BiSbSi2Te6 (R3), orbitals: Bi Sb Si Te | r2SCAN+rVV10 | calculated monolayer Eg,dir − Eg: 0.26 eV | depth of the highest occupied state below the vacuum level in an isolated layer: 5.28 eV | vacuum level difference across the freestanding monolayer: 0.00 eV | calculated bandgap difference ΔEg (isolated layer minus bulk crystal): 0.64 eV | net magnetic moment per unit area of a freestanding monolayer: 0 μB per nm²
ThGeTe₄ (Cmc2₁, orthorhombic) | r2SCAN+rVV10 | calculated monolayer Eg,dir − Eg: 0.08 eV | depth of the highest occupied state below the vacuum level in an isolated layer: 5.50 eV | vacuum level difference across the freestanding monolayer: 0.00 eV | calculated bandgap difference ΔEg (isolated layer minus bulk crystal): 0.41 eV | net magnetic moment per unit area of a freestanding monolayer: 0 μB per nm²
alpha-SnO (P4/nmm, tetragonal) | r2SCAN+rVV10 | calculated monolayer Eg,dir − Eg: 0.21 eV | depth of the highest occupied state below the vacuum level in an isolated layer: 5.85 eV | vacuum level difference across the freestanding monolayer: 0.00 eV | calculated bandgap difference ΔEg (isolated layer minus bulk crystal): 3.42 eV | net magnetic moment per unit area of a freestanding monolayer: 0 μB per nm²
CrCu₂Se₄ (P-42m, tetragonal), orbitals: Cr Cu Se | r2SCAN+rVV10 | calculated monolayer Eg,dir − Eg: 0.38 eV | depth of the highest occupied state below the vacuum level in an isolated layer: 5.10 eV | vacuum level difference across the freestanding monolayer: 0.00 eV | calculated bandgap difference ΔEg (isolated layer minus bulk crystal): 0.09 eV | net magnetic moment per unit area of a freestanding monolayer: 0 μB per nm²
monoclinic As2Se3 (P21/c) | r2SCAN+rVV10 | calculated monolayer Eg,dir − Eg: 0.20 eV | depth of the highest occupied state below the vacuum level in an isolated layer: 5.68 eV | vacuum level difference across the freestanding monolayer: 0.00 eV | calculated bandgap difference ΔEg (isolated layer minus bulk crystal): 0.55 eV | net magnetic moment per unit area of a freestanding monolayer: 0 μB per nm²
ordered Sb₂Te₂.₅Se₀.₅ (P2/m, monoclinic) | r2SCAN+rVV10 | calculated monolayer Eg,dir − Eg: 0.23 eV | depth of the highest occupied state below the vacuum level in an isolated layer: 5.035 eV | vacuum level difference across the freestanding monolayer: 0.00 eV | calculated bandgap difference ΔEg (isolated layer minus bulk crystal): 0.57 eV | net magnetic moment per unit area of a freestanding monolayer: 0 μB per nm²